At the DFT-LDA level, orthorhombic antipolar Hf₀.₅Zr₀.₅O₂ (space group No. 61, Pbca) containing lutetium on 6.25% of its cation sites and charge-balancing oxygen vacancies on 1.56% of its O sites (in-plane lattice fixed to the polar phase's (111) plane at 0% biaxial strain, most stable orientation of this phase, one Hf₁₅Zr₁₅Lu₂O₆₃ special quasirandom structure) (remark: not checked against measurements) shows a relative energy with respect to the ferroelectric Pca2_1 film of -12.6 meV per formula unit.
At the RPBE on r²SCAN geometries level, a Be_Si center in NiSi₂ (Fm-3m) (remark: not checked against measurements) shows a Be impurity formation energy, referenced to bulk Be and bulk Si of -0.44 eV.